Calculated properties

PBEsol + Boltzmann transport with a constant relaxation time run on Sc5Re2C7 [Cmmm], r2SCAN structure, axes c < a < b (remark: the same calculation in r2SCAN missed its lab check on Hall coefficients for a constant mean free path; a component's sign depends on the scattering that is assumed; so anisotropic that a polycrystal's value can lie far from the mean) finished: ordinary RH at 295 K (H ∥ a, low-field limit, negative if electron-like) = 9.19 ×10⁻¹⁰ m³/C, 295 K ordinary Hall coeff. (low field, B along b, − for electrons, + for holes) = 2.48 ×10⁻¹⁰ m³/C, RH (ordinary, B → 0, B ∥ c, T = 295 K, negative if electron-like) = 19.7 ×10⁻¹⁰ m³/C, 295 K ordinary Hall coeff. (low field, avg. over directions, − for electrons, + for holes) = 10.5 ×10⁻¹⁰ m³/C
optB88-vdW//rev-vdW-DF2 run on the reaction SiBr2(CH3)2* → SiBr(CH3)2* + Br* on Mo(110) (remark: the same calculation in rev-vdW-DF2 missed its lab check; the barrier may be too low, as DFT didn't follow the whole path) finished: activation barrier relative to the adsorbed reactant = 0.19 eV, saddle-point energy with respect to the gaseous reactant = -0.82 eV
DFT-r2SCAN run on amorphous indium gallium oxide with an atomic In:Ga ratio of 3:1, In atom (with a share of the trapped electrons; neighbours O at 2.11, 2.15, 2.16, 2.25 and 2.35 Å; nearest metal In at 2.72 Å; 3.14 Å from the defect) at interstitial H (charge -1; as a hydroxyl; nearest metals In at 2.6 Å, In at 2.6 Å, In at 2.6 Å, In at 2.8 Å and In at 3.1 Å) (remark: not checked against measurements; a learned potential made the glass; it may ionize in a larger cell; metals trap two of the electrons, and in HSE06 such forms are almost never as stable as charge +1; includes a lasting rearrangement of the glass; without the cell's charged background, about 0.2 eV higher per unit of positive charge; with the core hole its sign may differ) finished: initial-state ΔBE(In 1s) vs. the In mean in the defect-free film = -0.37 eV, defect-induced initial-state shift in the In 1s binding energy of the same atom = -0.57 eV
rev-vdW-DF2 run on beta-silicon triboride (remark: not checked against measurements) finished: temperature-dependent free energy of formation evaluated at 200 °C in the harmonic approximation = -0.041 eV per atom, temperature-dependent free energy of formation evaluated at 300 °C in the harmonic approximation = -0.041 eV per atom, temperature-dependent free energy of formation evaluated at 400 °C in the harmonic approximation = -0.041 eV per atom
r2SCAN+rVV10 run on fluorine atom replacing selenium in a free-standing 2H-WSe₂ monolayer (remark: not checked against measurements) finished: formation energy for charge state q = 0, with μ_Se from solid Se and the other species referenced to F₂ gas = -0.54 eV
PBEsol on r2SCAN+rVV10 geometries run on oxygen-deficient Mg-doped rutile TiO₂ (2 Ti-site Mg and 2 O vacancies in 8 f.u.), lowest arrangement found, stress-free, space group P1, the ideal rutile cell's axes a ≤ b (remark: this method missed its lab check; the rutile cell is probably only metastable) finished: ε∞ along a = 5.04, electronic dielectric constant ε∞ along b = 5.17, ε∞ (E ∥ c) = 5.27
DFT-HSE06 run on oxygen vacancy complexed with 2 F in the vicinity of the interface of amorphous Al₂O₃ with bixbyite-type In₂O₃(001), 4.7 Å into the bixbyite In2O3 from interface 1 (remark: one site in one model; shallow levels aren't counted) finished: stable charge state across the band gap of bixbyite In₂O₃ = 0.00 e
PBEsol on r2SCAN+rVV10 geometries run on rutile TiO2 with 1 Si for Ti in 8 formula units, (001) film at 0% biaxial strain, space group C2/m, the ideal rutile cell's axes a ≤ b (remark: this method missed its lab check) finished: ε∞ along a = 6.72, electronic dielectric constant ε∞ along b = 6.72, ε∞ (E ∥ c) = 8.04
r2SCAN+rVV10//rev-vdW-DF2 run on the reaction Ir(MeCp)(chd)* → Ir(chd)* + (MeCp)* on Ir(111) precovered with 3.7 NH per nm², 1.61 nm² cell, chd: 1,3-cyclohexadiene (remark: the same calculation in rev-vdW-DF2 missed its lab check on clean surfaces' barriers; the search may have missed a lower arrangement of the layer; the clean surface's value is doubtful; DFT didn't follow the whole path; it binds differently on the clean surface) finished: coverage-induced shift of the transition-state energy from its clean-surface value, both relative to the gas phase = 1.11 eV
DFT (LDA) run on rutile-type TiO₂, (101) film strained 50% of the way to the lattice of RhO2, space group P21/c (remark: not checked against measurements) finished: theoretical VBM–CBM gap = 1.9 eV
r2SCAN-D4//ωB97X-D3(BJ) run on the gas-phase ion-pair formation e⁻ + GaF3(OMe2) → GaF3⁻ + Me2O⁺ + e⁻ (remark: not checked against measurements) finished: thermochemical onset at 0 K = 8.84 eV
ωB97X-D3(BJ) run on reactant complex of the gas-phase oxidative addition Ir(acac)(CO) + HCl → IrH(acac)Cl(CO), singlet; acac: acetylacetonate finished: entropy relative to the separated reactants at 298 K and 1 bar = -140.9 J/(mol K), sum of Hirshfeld charges on the atoms of the first reactant = -0.24 e